Calculated properties

Pb2ZrTiO6 in P4mm was studied in DFT-PBE (remark: doubtful: it includes the strain energy of another functional's geometry), where its energy difference ΔE with respect to the I4mm phase equals -11.34 meV atom⁻¹.